DFT results

According to HSE06@PBE, CSiO4 in I4_1md, #109 (+1.2% [110] uniaxial strain) has a calculated bandgap energy of 7.1 eV. According to HSE06@PBE, Cs2Ga2Br3Cl3 in Fmm2 has a calculated minimum direct band gap of 2.355 eV.